Simulation summary

When monoclinic ordered Mo0.25W0.75S0.5Se1.5 (Pm) is calculated with PBE+D3(BJ), the atomic volume is 19.1 Å3/atom.
When orthorhombic Al7N2P3As2 (Imm2) (+1% [001] uniaxial strain) is calculated with GGA-PBEsol (remark: doubtful: the gap is so narrow that the bands may be inverted), the directionally averaged hole effective mass (harmonic mean) is 0.452 m₀.